Computed values

We ran PBEsol ΔSCF on HSE06 geometries on a Zr atom (bonded to 5 O at 2.02 to 2.13 Å; 3.6 Å from the defect's centre; 0.8 Å into the amorphous ZrO2 from the interface) at an O vacancy (charge 0; 4.1 Å into the amorphous ZrO2 from the interface) in a stack of amorphous ZrO2 on amorphous Al2O3 (remark: atoms' shifts narrowly missed their lab check; one small model of the interface; includes a wider rearrangement of the stack) and found that its ΔBE (Zr 3d, same atom, with defect minus without) is -0.43 eV, its initial-state part of the defect-induced Zr 3d BE shift (same atom, with vs. without the defect) is 0.30 eV and its core-hole screening contribution to the Zr 3d shift with respect to the same atom in the absence of the defect is -0.73 eV.
We ran r²SCAN ΔSCF on the complex formed by lanthanum at the hafnium position and hydrogen at an interstitial site in ordered Hf0.5Zr0.5O2 (Pc, no. 7) (polar orthorhombic phase, Hf and Zr in alternate (001) planes, charge 0, atom: Zr with 7 O at 2.03 to 2.32 Å, 3.8 Å from the defect) (remark: such values missed their lab check, which had only other elements) and found that its Zr 3d core-level shift relative to the perfect crystal is -0.17 eV, its Zr 3d BE shift due to initial-state effects, relative to the perfect lattice is -0.18 eV and its ΔEB(Zr 3d) due to final-state effects (vs. the pristine host) is 0.01 eV.
When a Zr atom (bonded to 7 O at 1.99 to 2.62 Å; 3.3 Å from the defect's centre; 1.5 Å into the orthorhombic Hf0.5Zr0.5O2 from the interface) at an O vacancy with added N (charge +5; 1.0 Å into the amorphous SiO2 from the interface) in a stack of o-Hf0.5Zr0.5O2(100)/a-SiO2 heterostructure is calculated with PBEsol ΔSCF on HSE06 geometries (remark: atoms' shifts narrowly missed their lab check; one small model of the interface; the alloy is an ordered stand-in; includes a wider rearrangement of the stack; atoms move off their sites; the passivant doesn't stay bonded at the defect; a final state kept from drawing electrons into an empty level), the Zr 3d core-level binding-energy shift relative to the mean line inside the defect-free orthorhombic Hf0.5Zr0.5O2 is 1.28 eV, the initial-state effect on the Zr 3d core-level shift relative to the mean Zr 3d line of defect-free orthorhombic Hf0.5Zr0.5O2 is 1.30 eV and the screening part of the Zr 3d XPS chemical shift, measured from the mean line position within the orthorhombic Hf0.5Zr0.5O2 with the defect absent is -0.02 eV.
When the complex formed by yttrium at the lanthanum position and zirconium at the lanthanum position in A-type La2O3 (charge -1, atom: Zr with 5 O at 2.08 to 2.16 Å, part of the defect) is calculated with HSE06 ΔSCF on r²SCAN geometries (remark: such values missed their lab check, which had only other elements), the Zr 3d core-level binding energy shift relative to substitutional Zr on the La site in charge state +1 is -2.02 eV.